First-principles data

Ga4N3Bi [P-4m2] / revPBE (remark: doubtful: it includes the strain energy of another functional's geometry) / enthalpy of formation 0.0 eV per atom
ordered CsCl0.5I0.5 [R-3m] / DFT (PBEsol) / enthalpy of formation -1.9 eV per atom
Ti2SiV [P4/mmm] / PET-OMat-S (machine-learned potential) / enthalpy of formation -0.4 eV per atom
VNbTaC2 [R3m] / PET-OMAD-S (machine-learned potential) / enthalpy of formation -0.6 eV per atom
ordered In0.8Ga0.2As [R3m] / DFT (PBEsol) / enthalpy of formation -0.2 eV per atom
SnZnO2 [P4/nmm] / DFT (PBEsol) / enthalpy of formation -1.2 eV per atom
ordered CdSe0.25Te0.75 [P3m1] / DFT (PBE) (remark: doubtful: it includes the strain energy of another functional's geometry) / enthalpy of formation -0.5 eV per atom
WHfSi4 [Cmmm] / DFT (PBE) (remark: doubtful: it includes the strain energy of another functional's geometry) / enthalpy of formation -0.3 eV per atom
GaAlSb2 [Cm] / DFT-LDA / enthalpy of formation -0.1 eV per atom
NiAs-type CuSn / rVV10 / enthalpy of formation 0.0 eV per atom
Ga5Al2P2As5 [R3m] / DFT (PBEsol) / enthalpy of formation -0.4 eV per atom
In3GaS4 [I-42m] / PW91 (remark: doubtful: it includes the strain energy of another functional's geometry) / enthalpy of formation -0.5 eV per atom
Al2Pt3Co [Pmma] / DFT (PBE) / enthalpy of formation -0.7 eV per atom
PbSiGe2 [Cm], P1 order with 50% unlike pairs / PET-OMat-S (machine-learned potential) / enthalpy of formation 0.2 eV per atom
Au2PbPBi [Amm2] / DFT (PBE) / enthalpy of formation 0.1 eV per atom
Bi2Pb4S5Te2 [R-3m] / r2SCAN+rVV10 / enthalpy of formation -0.6 eV per atom
PtCo2Fe3 [P4/mmm] / optB88-vdW (remark: doubtful: it includes the strain energy of another functional's geometry) / enthalpy of formation -0.1 eV per atom
SnMoS4 [P-6m2] / r2SCAN+D3(BJ) / enthalpy of formation -0.6 eV per atom
Ni2YSi2 [I4/mmm] / DFT (r2SCAN) (remark: doubtful: it includes the strain energy of another functional's geometry) / enthalpy of formation -0.9 eV per atom
ordered Sn0.4Ge0.6Te [C2/m] / vdW-DF / enthalpy of formation -0.2 eV per atom
NiPdPtCo [Pmmm] / DFT (PBE) (remark: doubtful: it includes the strain energy of another functional's geometry) / enthalpy of formation 0.0 eV per atom
AlGaO3 [R32] / PW91 (remark: doubtful: it includes the strain energy of another functional's geometry) / enthalpy of formation -2.5 eV per atom
NiCoRuCu [F-43m] / PET-OMat-S (machine-learned potential) / enthalpy of formation 0.3 eV per atom
ordered InAs0.6Sb0.4 [I-4m2] / DFT (PBE) (remark: doubtful: it includes the strain energy of another functional's geometry) / enthalpy of formation -0.2 eV per atom
TaNbSb2 [Imm2] / DFT (PBEsol) / enthalpy of formation 0.0 eV per atom
ScCuF2I2 [P4mm] / DFT-LDA (remark: doubtful: it includes the strain energy of another functional's geometry) / enthalpy of formation -2.2 eV per atom
MoSnSSe3 [P3m1] / DFT-LDA (remark: doubtful: it includes the strain energy of another functional's geometry) / enthalpy of formation -0.3 eV per atom
Cu3Si [P-6m2] / PBEsol+D3 (remark: doubtful: it includes the strain energy of another functional's geometry) / enthalpy of formation 0.0 eV per atom; vs observed: Cu3Si (phase not stated): formation enthalpy -13.6 kJ/mol, or -0.0352 eV/atom
PtPbS4 [P-3m1] / LDA+SOC (remark: doubtful: it includes the strain energy of another functional's geometry) / enthalpy of formation -0.3 eV per atom
PbHfCSn [P3m1] / PET-MAD-S 1.6 (machine-learned potential) (remark: doubtful: it includes the strain energy of another functional's geometry) / enthalpy of formation 0.1 eV per atom
tin ditelluride (SnTe2) [I-42d] / revPBE (remark: doubtful: it includes the strain energy of another functional's geometry) / enthalpy of formation -0.1 eV per atom
ordered Hf0.5Zr0.5 [Pm-3m] / DFT-LDA / enthalpy of formation 0.1 eV per atom